C30H16CuN6O2 (P-1) by r2SCAN+rVV10 → mean electron mass 1.70 electron masses
K₂TcO₄ (C2/m, #12) by r2SCAN → mean electron mass 27.00 electron masses
HgV₂O₆ (Pbca, #61) by r2SCAN → mean electron mass 3.80 electron masses
C₁₃H₉N₃O₂ (P2₁, #4) by r2SCAN+rVV10 → mean electron mass 20.00 electron masses